crystal; case; functional; remark; quadrupole coupling C_Q of ¹⁷O [MHz]
amorphous InGaZnO4 cooled from the melt at 270 K/ps; "O atom (bonded to 2 Ga and 2 Zn; 3.09 Å from the defect) at an O vacancy holding one H (charge +1; as H on metal; the missing O was bonded to 2 In, 1 Ga and 1 Zn; nearest metals In at 2.0 Å, Zn at 2.2 Å, In at 2.8 Å, Ga at 3.3 Å and Ga at 3.5 Å)"; HSE06 on r2SCAN geometries; "such values missed their lab check; a learned potential made the glass; includes a lasting rearrangement of the glass"; 3.38